clean Mo(110) surface, reaction MoO2Cl2 → MoO2Cl* + Cl* at a full inhibitor layer of benzaldehyde (bound by benzaldehyde → C7H5O* + ½ H2; 2.0 per nm²), surface cell area 1.54 nm² / rev-vdW-DF2//r2SCAN+rVV10 (remark: not checked against measurements; the inhibitors move aside, over an unknown barrier) / reaction energy (from the separated reactants to the adsorbed products): -1.24 eV
InGaZnO4 in a low-density amorphous state at 4.75 g/cm³, metal atom (of those within 4 Å) whose 1s level changes most at interstitial H (charge +1) / r2SCAN ΔSCF (remark: not checked against measurements; a learned potential made the glass; some sites include a lasting rearrangement of the glass) / scatter (1σ) of the core-level Ga 2p binding-energy shift (over 10 sites where that is Ga): 0.40 eV / scatter (1σ) of the core-level In 3d binding-energy shift (over 11 sites where that is In): 0.22 eV
a-In-Ga-O (cation ratio In:Ga = 1:5), Ga atom (bonded to 6 O at 1.85 to 2.10 Å), pristine, quenched model 1 / HSE06 on r2SCAN geometries (remark: such values missed their lab check; a learned potential made the glass) / quadrupole coupling C_Q of ⁷¹Ga: -19.4 MHz
gas-phase dissociation WO2(OEt)2⁺ → WO(OEt)2⁺ + O / ωB97M-V//ωB97X-D3(BJ) (remark: not checked against measurements) / dissociation energy at 0 K: 4.09 eV
Si2N2O (Cmc21), vacancy of N, charge -2, spin 1/2, about C1 symmetry, nucleus: O with 2 Si at 1.61 to 1.68 Å, 3.44 Å from the atom with the most spin / HSE / principal ¹⁷O hyperfine value (smallest in size): -6.36 MHz / principal ¹⁷O hyperfine value (middle in size): -7.01 MHz / principal ¹⁷O hyperfine value (largest in size): -15.0 MHz / core-polarization part of the isotropic ¹⁷O hyperfine coupling: 1.81 MHz
cubic rhodium (Fm-3m), step running along the [010] direction on the (100) facet, Rh atom coordinated by 9 atoms within 3.20 Å, non-reconstructed (501) vicinal with single-height steps separating terraces of width 9.4 Å / GGA-PBEsol / outward displacement from the bulk site (normal to the vicinal surface): -0.01 Å / mean change in its bond lengths from the bulk: -0.8 % / centre of its occupied d states (relative to the Fermi level): -2.61 eV
H in an interstitial site at the commensurate NiAl(110)/TaN(0001) interface, TaN in the WC-type structure with Ta termination, lowest-energy interstitial position, area per solute 1.51 nm², commensurate at 13:20 surface cells, twist angle of 16.1°, in-plane strains of 1.5% and -0.6% in TaN / r²SCAN (remark: not checked against measurements; an idealized interface, with no sites tried inside the TaN) / segregation energy from an interstitial site in bulk NiAl (negative if bound): -0.89 eV
gas-phase dissociative electron attachment e⁻ + MeCpH → C6H7⁻ (SMILES [CH2]C1=CC=CC1) + H, parent molecule: 1-methylcyclopentadiene / r2SCAN-D4//ωB97X-D3(BJ) (remark: not checked against measurements) / thermochemical threshold energy at 0 K: 2.75 eV
amorphous In-Ga-Zn oxide (In:Ga:Zn = 4:1:1), O atom (bonded to 3 In and 1 Zn at 2.10 to 2.34 Å), defect-free, quenched sample 4 / r²SCAN (remark: such values missed their lab check; a learned potential made the glass) / quadrupole coupling C_Q of ¹⁷O: -4.23 MHz / field-gradient asymmetry η: 0.41
Gd/Nb co-substituted Pca2₁ HfO2 (Gd on 6.25% of cation sites, Nb on 6.25% of cation sites), σ = 0, Hf28Gd2Nb2O64 SQS (one configuration), monodomain, direction 1 = longest axis, direction 3 = +P defined from the fluorite structure / GGA-PBEsol (remark: not checked against measurements) / piezoelectric constant e33: -1.42 C/m² / piezoelectric constant e31: -1.70 C/m² / piezoelectric constant e32: -1.49 C/m² / piezoelectric constant e15: -0.24 C/m² / piezoelectric constant e24: 0.74 C/m²
amino-functionalized (001) facet of monoclinic-phase HfO2, carrying 3.8 NH2 bridges and 3.8 OH bridges per nm², C atom (in C2H3O2; bonded to 2 O and C) of reacted acetic acid (split into C2H3O2 (on Hf) and H (on N)), adsorbed at a surface density of 0.95 × 10¹⁴ per cm² / r2SCAN ΔSCF on r2SCAN+rVV10 geometries (remark: its lab check passed, but had no case like this; the surface is metastable, as it has a lower form; other products may be lower; less sure, as electrons probably drifted into a level that the hole pulls down) / core-level C 1s binding energy (from the vacuum level of the adsorbate-free surface, calibrated to one measured line): 293.16 eV
[Ce(NH3)(H2O)8]⁴⁺(aq), tricapped trigonal prismatic, singlet / ωB97M-V/SMD//B3LYP-D4 with no outer waters / intrinsic atomic orbital charge on Ce: 1.54 e / intrinsic atomic orbital charge on the ammonia ligand: 0.35 e / mean intrinsic atomic orbital charge per water ligand: 0.26 e / intrinsic atomic orbital charge on the most positive H: 0.445 e
the reaction Al(CH3CH(CH2)CH3)2F* → Al(CH3CH(CH2)CH3)2* + F* on Al-terminated γ-TiAl(110) / harmonic transition-state theory on optB88-vdW//rev-vdW-DF2 (remark: the same calculation in rev-vdW-DF2 missed its lab check on barriers) / log10 of the forward rate constant in s⁻¹ (200 °C): 6.8 / log10 of the forward rate constant in s⁻¹ (300 °C): 7.9 / log10 of the forward rate constant in s⁻¹ (400 °C): 8.7 / log10 of the backward rate constant in s⁻¹ (300 °C, per site at unit coverages): 11.2 / log10 of the reaction probability per collision from the gas (300 °C): 0.0
amorphous indium gallium zinc oxide with an atomic ratio of In:Ga:Zn = 10:1:1, O atom (bonded to 3 In at 2.05 to 2.08 Å), pristine, quenched model 4 / r2SCAN with semicore states (remark: such values missed their lab check; a learned potential made the glass) / quadrupole coupling C_Q of ¹⁷O: 4.99 MHz
ZnO (space group P6_3mc) doped with 8.8×10²⁰ cm⁻³ of Ge replacing 2.08% of the Zn atoms, neutral dopants arranged periodically, fixed undoped r2SCAN cell, without spin-orbit interaction / HSE06 on r2SCAN geometries (remark: not checked against measurements) / Fermi level above the conduction band edge (undoped host with as many electrons in rigid bands): 1.443 eV / density of states at the Fermi level (undoped host with as many electrons in rigid bands): 2.5e+21 per eV per cm³
zinc telluride, interstitial Co / HSE (remark: a lower state may be missing; this method missed its lab check) / highest stable charge: 1 e
Si-Si scission by F⁻(aq) (Si model cluster: SiF3-SiH3), associative pathway, 3 additional explicit waters, etchant concentration 1 mol/L / PBE0-D3(BJ)/SMD//B3LYP-D4 (remark: this method missed its lab check) / Gibbs energy barrier at 25 °C (largest rise from the reactants or any minimum reached first): 77.1 kJ/mol / log10 of the Eyring rate per bond in s⁻¹ (25 °C, 1 mol/L of etchant): -0.7
a-Ga-Zn-O (cation ratio Ga:Zn = 1:5), Zn atom (neighbours O at 1.93, 1.98 and 2.00 Å; H at 1.68 Å; nearest metal Ga at 2.95 Å; 1.68 Å from the defect) at an O vacancy holding one H (charge 0; as H on metal; the missing O was bonded to 1 Ga and 3 Zn; nearest metals Ga at 1.6 Å, Zn at 2.0 Å, Zn at 2.1 Å, Zn at 2.8 Å and Ga at 3.2 Å) / r²SCAN (remark: not checked against measurements; a learned potential made the glass; the isotropic part lacks core polarization; this form is never the stable one in HSE06) / isotropic ⁶⁷Zn hyperfine coupling: 83.4 MHz / principal ⁶⁷Zn hyperfine value (smallest in size): 76.7 MHz / principal ⁶⁷Zn hyperfine value (middle in size): 77.8 MHz / principal ⁶⁷Zn hyperfine value (largest in size): 95.5 MHz
amorphous indium gallium zinc oxide with an atomic ratio of In:Ga:Zn = 1:1:2, Ga atom (with a share of the trapped electrons; neighbours O at 1.90, 1.93 and 2.14 Å; nearest metal Ga at 2.55 Å; 1.46 Å from the defect) at an O vacancy (charge 0; the missing O was bonded to 2 Ga and 1 Zn; nearest metals Ga at 1.5 Å, Ga at 1.8 Å, Ga at 3.2 Å, Zn at 3.3 Å and Zn at 3.4 Å) / LAK ΔSCF on r2SCAN geometries (remark: not checked against measurements; a learned potential made the glass; includes a lasting rearrangement of the glass) / core-level Ga 2p binding-energy shift (relative to its element's mean in the defect-free film): -0.05 eV
O vacancy with 2 added H atoms near the amorphous Al2O3/bixbyite In2O3(001) interface, 4.7 Å inside the bixbyite In2O3 layer, measured from interface 1 / r²SCAN (remark: one site in one model; the passivant doesn't stay bonded at the defect; the same calculation in HSE06 missed its lab check) / transition level above valence band of bixbyite In2O3 (+4/+2): 1.22 eV
isolated system of one neutral neon atom and one neutral zirconium atom, head-on impact, CM-frame energies, lowest electronic state obtained / scalar-relativistic r2SCAN (remark: not checked against measurements; r2SCAN's free Zr atom has a configuration that isn't the lowest in CCSD(T)) / distance of closest approach (at 1 eV): 2.020 Å / distance of closest approach (at 3 eV): 1.756 Å / distance of closest approach (at 10 eV): 1.467 Å / distance of closest approach (at 30 eV): 1.199 Å / distance of closest approach (at 100 eV): 0.905 Å
C (Fd-3m), interstitial B, charge +1, no free-carrier scattering / r2SCAN + T-matrix and Boltzmann transport (remark: this method missed its lab check on dopants that give free carriers; rough, as it's largely extrapolated to long waves) / lattice thermal conductivity at 300 K (1e21 defects/cm³): 198 W/(m K)
gaseous MoFCl3⁺, doublet, cation of: trichlorofluoromolybdenum / ωB97X-D3(BJ) / Hirshfeld charge on the Mo atom: 0.91 e / Hirshfeld charge on the F atom: -0.12 e / Hirshfeld charge on each Cl atom: 0.07 e / Hirshfeld spin population on the Mo atom: 0.74 / Hirshfeld spin population on the F atom: 0.03 / lowest Hirshfeld spin population on one Cl atom: 0.04
gaseous Mo(OMe)5 / ωB97M-V//PBE0-D3(BJ) / ground-state spin multiplicity: 2